Computed values

Formula, System, Theory, Remark, Result
substitutional N atom in the top layer of Ir(111), optimized geometry has N off its nominal site, RPBE on rescaled rev-vdW-DF2 geometries, "the same calculation in rev-vdW-DF2 missed its lab check on pure metals; metastable, as the impurity lies lower away from the site", "substitution energy (N taken from gaseous NH3 minus 3/2 H2, Ir returned to solid Ir) 2.47 eV; segregation energy (from the like site 4.4 Å deep, negative if this site is favored) -2.26 eV"
W(100) with one W atom 4.6 Å below the surface replaced by O, optimized geometry has O off its nominal site, rev-vdW-DF2, this method missed its lab check on pure metals, "substitution energy (O taken from gaseous H2O minus H2, W returned to solid W) 3.25 eV"